HSE predicts that Mn3 S2 Sn2 (#166) (remark: doubtful: the moment doesn't fit the electron count, so bands are partly filled on this k-mesh) has a theoretical HOMO-LUMO gap of 0.000 eV and a largest atomic spin magnetic moment of 1.982 μ_B.
GGA-PBEsol predicts that Cu substituting for Ni (next to 1 Bi, 3 Sb and 4 Sc) in Sc2Ni2BiSb (R3m) (1 in 8) has a theoretical HOMO-LUMO gap of 0.000 eV.
r2SCAN+D3(BJ) gives a neutral missing Ga atom (v_Ga) (site 4 of 6) in Ga6 P1 Sb5 (#156) (calculated in a cell of 36 atoms) a theoretical HOMO-LUMO gap of 0.000 eV.
rVV10 predicts that Te substituting for Br in PtBr2I2 (C2/m) (1 in 10) has a theoretical HOMO-LUMO gap of 0.000 eV.
LDA gives Ag1 F6 Na2 Tl1 (#146) a theoretical HOMO-LUMO gap of 1.044 eV.
HISS+SOC predicts that Sb on the P site (Sb_P) (site 2 of 2) in As1 Nb2 P1 (#5) (1-in-9 replacement) (remark: doubtful: the cell isn't fully relaxed) has a theoretical HOMO-LUMO gap of 0.000 eV.
HISS predicts that Na on the Mg site (Na_Mg) in In1 Mg2 N4 Sb1 (#31) (1-in-16 replacement) has a theoretical HOMO-LUMO gap of 2.163 eV, a net μ_spin per cell of 1 μ_B and a largest atomic spin magnetic moment of 0.732 μ_B.
PBEsol+D3(BJ) predicts that Mg substituting for Sn (next to 2 Si and 2 Sn) in Sn4Ge3Si5 (Pm) (1 in 8) has a theoretical HOMO-LUMO gap of 0.000 eV.
HSE predicts that a neutral Se-on-Te antisite in Hg2Zn2Se3Te (P-4m2) (32-atom cell) has a theoretical HOMO-LUMO gap of 0.509 eV.
r2SCAN-L gives Al3 In5 P1 Sb7 (#6) a theoretical HOMO-LUMO gap of 0.142 eV.
BEEF-vdW predicts that Hf1 K2 Se4 Sn1 (#10) has a theoretical HOMO-LUMO gap of 0.121 eV.
r²SCAN predicts that Na on the Ca site (Na_Ca) in Ca2 Mo1 O5 (#5) (1-in-8 replacement) has a theoretical HOMO-LUMO gap of 1.197 eV.
DD-RSH-CAM predicts that a neutral missing Ti atom (v_Ti) (site 1 of 2) in Hf1 O6 Ti2 (#8) (calculated in a cell of 36 atoms) has a theoretical HOMO-LUMO gap of 2.808 eV, a net μ_spin per cell of 4 μ_B and a largest atomic spin magnetic moment of 0.860 μ_B.
GGA-PBEsol predicts that Pb on the Sb site (Pb_Sb) in Ca1 Sb1 Sr1 (#139) (1-in-10 replacement) has a theoretical HOMO-LUMO gap of 0.000 eV.
LDA predicts that Sb on the S site (Sb_S) (site 2 of 3) in Be1 Cr1 S7 Y3 (#173) (1-in-14 replacement) (remark: not the ground state) has a theoretical HOMO-LUMO gap of 0.000 eV.
N12 gives Ga3 In4 Sb7 (#8) a theoretical HOMO-LUMO gap of 0.000 eV.
SCAN+rVV10 gives a neutral missing Ge atom (v_Ge) (site 3 of 7) in C2 Ge7 Si7 (#8) (calculated in a cell of 32 atoms) a theoretical HOMO-LUMO gap of 0.000 eV.
AM05 gives Si on the As site (Si_As) (site 3 of 6) in Al5 As6 In2 Sb1 (#160) (16.7% Si doping) a theoretical HOMO-LUMO gap of 0.000 eV.
TPSS gives a neutral In-on-Bi antisite (In_Bi) in Bi1 In2 Sb1 (#122) (calculated in a cell of 32 atoms) a theoretical HOMO-LUMO gap of 0.000 eV.
DD-r2SCANH gives Ge on the P site (Ge_P) in H4 I1 P1 (#129) (1-in-8 replacement) a theoretical HOMO-LUMO gap of 0.000 eV, a net μ_spin per cell of 1 μ_B and a largest atomic spin magnetic moment of 0.094 μ_B.
GGA-PBEsol predicts that Si on the O site (Si_O) (4-fold site) in Ge1 O8 Zr3 (#121) (1-in-16 replacement) has a theoretical HOMO-LUMO gap of 0.923 eV.
GGA-PBEsol predicts that Pd substituting for Si in FeSi-type RuSi (P213) (6.25% Pd) has a theoretical HOMO-LUMO gap of 0.000 eV.
r2SCAN+D3(BJ) predicts that In1 Sb1 has a theoretical HOMO-LUMO gap of 0.129 eV.
DD-RSH-CAM gives C substituting for N (site 6 of 8) in Ga7AlN8 (P3m1) (12.5% C) a theoretical HOMO-LUMO gap of 0.000 eV.